Computed values

wolframite-type NiMoO4, Rh-for-Mo substitution (RhMo), sublattice concentration 1/8 by r2SCAN+rVV10 (remark: not the ground state) -> substitution energy 6.62 eV
(0 1 0) Cu1 P4 surface (P2_1/c, #14), film thickness 9.7 Å by DFT-LDA (remark: doubtful) -> density of states within about 0.2 eV of the Fermi level 0.344 states/eV per atom
Al1 Ba1 Pd1 Zn1 (R3m, #160) by PET-OMAD-S (machine-learned potential) -> shear modulus (Hill average) 22.01 GPa, Young's modulus (Hill average) 58.03 GPa, elastic constant C11 117.0 GPa, elastic constant C12 56.57 GPa, elastic constant C13 19.23 GPa, elastic constant C33 78.35 GPa
hcp Au (P6_3/mmc, #194) by GGA-PBEsol -> density of states within about 0.2 eV of the Fermi level 0.306 states/eV per atom, mean Fermi velocity 12.21 10⁵ m/s
Ag1 Co2 Zr3 (P4/mmm, #123) by r²SCAN (remark: doubtful: the cells may be in different spin or electronic states, so their differences needn't come from the stated change) -> density of states within about 0.4 eV of the Fermi level 1.124 states/eV per atom
In3 Ni1 Pd1 (P-3m1, #164) by MACE-MPA-0 (machine-learned potential) -> formation energy -0.31 eV per atom
Rh4Ni (Immm), (001) surface, 13.2 Å film by GGA-PBEsol -> mean distance to the nearest neighbour 2.543 Å, distance between the film's outermost nuclei 11.48 Å, shortest distance between two atoms 2.505 Å
Lu1 O3 Y1 (R-3, #148), Ti-for-Y substitution (TiY), sublattice concentration 1/6 by DD-r2SCANH (remark: doubtful) -> computed widest gap near the Fermi level 4.081 eV